First-principles data

## Pb₄SnSeTe₄ (R3̄m)
PBEsol results
remark: doubtful
electron effective mass: 0.12 m_0

## NbMo₂Se₄Te₂, neutral Mo vacancy (next to 6 Se) in a sheet, supercell size: 27 atoms, reference: pure elements
r2SCAN results
energy of formation: 4.76 eV